* WC [P-6m2], dissolved Rh, rich limits set by the pure elements or spontaneous vacancies, ignoring other compounds: optB86b-vdW on r2SCAN geometries (remark: the same calculation in r2SCAN missed its lab check) equilibrium activation energy for diffusion by the W vacancy mechanism, relative to its most stable site (W-rich limit) 9.87 eV, equilibrium activation energy Q for diffusion via W vacancies in the C-rich limit, measured from its lowest-energy site 9.38 eV